Calculated properties

Formula & Space group & Functional & Calculated electronic band gap [eV] \\
\hline
CoY3Ge2 & Pnma, no. 62 & DFT-HSE06 & 0.00 \\
RbLiZrSe3 & P21/m & DFT-HSE06 & 1.78 \\